Simulation summary

WC run on NbCo2 in P63/mmc, -1.5% uniaxial strain along [0001] finished: net magnetic moment μ = 0.26 μ_B/atom
GGA-PBEsol run on Fe5Pb in Cmmm finished: net magnetic moment μ = 1.97 μ_B/atom